crystal & space group & system & functional & remark & result \\
\hline
Cu2TeCl6 & R-3 & free-standing 2D crystal, 2 layers & HSE06+D3 & - & mean nearest-neighbor separation 2.283 Å; out-of-plane distance between the outermost atoms 9.149 Å; average layer-to-layer distance 6.142 Å \\
BaPtGaSnGe & Aem2 & - & HSE12s & - & cell volume per atom 23 Å³ per atom \\
ordered CdS0.5Te0.5 & I-42d & - & TPSSh & - & calculated width of the largest electronic gap close to E_F 1.538 eV; calculated HOMO-LUMO energy gap ΔE_HL 1.538 eV \\
FeSi-type PdGa & - & Sn incorporated on the Ga sublattice (SnGa), 1 in 16 & HSE06 & - & substitution energy 0.3 eV \\
HfZr5VSb2 & Amm2 & - & MACE-MPA-0 (machine-learned potential) & - & cell volume per atom 22 Å³ per atom \\
Ni8N & Fm-3m & (111) surface, 4.1 Å film & HSE06 & doubtful & largest local magnetic moment (spin contribution) 0.989 Bohr magnetons \\
Fe5Si & Cmmm & (010)-oriented surface, 17.7 Å film & HSEsol & - & calculated VBM–CBM gap 0.0 eV \\
Sc3Au2Cu & P4/mmm & (101) surface, 12.6 Å film & HSE12 & - & calculated VBM–CBM gap 0.0 eV \\